Calculated properties

crystal  system  functional  remark  additional thermal resistivity at 300 K [m K/kW]
β-trisilicon tetranitride  germanium on the silicon site, q = -2, Ge relaxed off-site to a vacancy–interstitial-like geometry, no electron–phonon scattering, defect density 1e20 cm⁻³, isotropic average  r2SCAN + T-matrix and Boltzmann transport  this method missed its lab check on dopants that give free carriers; the defect's scattering is probably a little low; may not be converged in the phonon mesh; this method makes the pure crystal's conductivity far too high  7.7